Calculated properties

hydroxylated (101) face of α-cristobalite SiO₂ with 4.9 OH nm⁻² present as single silanols, band of the symmetric C-H stretch of CH3 bonded to Si (3 modes per cell) at the reacting site before the step O-SiMe3* + InMe3 → O-InMe2* + SiMe4 (earlier: SiMe3(NMe2) binds at O-H and loses NMe2 as HNMe2), lateral cell size 1.6 nm² / rev-vdW-DF2 (remark: such values missed their lab check in r2SCAN+rVV10) / harmonic wavenumber (intensity-weighted mean): 2931 cm-1